Calculated properties

| formula | symmetry | functional | result |
|---|---|---|---|
| Cu2GaAlSeS3 | P1 | HSE06 | mean separation ⟨d⟩ between sulfur and its 4 closest neighbors 2.307 Å |
| AgCuIn2Se2S2 | P1 | r2SCAN | mean separation ⟨d⟩ between sulfur and its 4 closest neighbors 2.456 Å |
| Cu3TaSeS2Te | Cm | r2SCAN | mean separation ⟨d⟩ between sulfur and its 4 closest neighbors 2.335 Å; mean separation ⟨d⟩ between selenium and its 4 closest neighbors 2.465 Å |
| AgCd2GaSe3S | Cm | r2SCAN | mean separation ⟨d⟩ between sulfur and its 4 closest neighbors 2.489 Å; mean separation ⟨d⟩ between selenium and its 4 closest neighbors 2.598 Å |
| Bi2In2S5O | P1 | r2SCAN | mean separation ⟨d⟩ between sulfur and its 4 closest neighbors 2.762 Å |
| Cu2HgIn2Se4S | Cm | r2SCAN | mean separation ⟨d⟩ between sulfur and its 4 closest neighbors 2.408 Å; mean separation ⟨d⟩ between selenium and its 4 closest neighbors 2.564 Å |
| Ag4Au2TaNbSe3S5 | Pm | r2SCAN | mean separation ⟨d⟩ between sulfur and its 4 closest neighbors 2.479 Å; mean separation ⟨d⟩ between selenium and its 4 closest neighbors 2.592 Å |
| Ag3Co3SeS5 | Cm | r2SCAN | mean separation ⟨d⟩ between sulfur and its 4 closest neighbors 2.291 Å; mean separation ⟨d⟩ between selenium and its 4 closest neighbors 2.369 Å |